According to DFT (LDA), a (001)-oriented surface of orthorhombic Mo₂C (thickness t = 10.4 Å) has a DOS within ~0.2 eV of EF of 0.709 states/eV per atom.
According to DFT-PBE, monoclinic Ti₂SiGe (P2/m) ((001) biaxial strain ε∥ = +1.5%, ordered-cell indexing) has a DOS within ~0.4 eV of EF of 0.637 states/eV per atom.
According to PBE0@PBE, a free-standing 2D crystal of B₂CS (remark: doubtful) has a conduction band minimum below the vacuum level of 2.68 eV.
According to SCAN, a sheet of 4H-SnS2 (P63mc) (4 layers) has an ionization energy of 6.92 eV. Experimentally, SnS2 (P-3m1) has an ionisation energy of 6.54 eV.